First-principles data

According to PET-OMat-S (machine-learned potential), ordered Mg₀.₂₅Cd₀.₇₅O (P3m1) has an average volume per atom of 16 Å³/atom.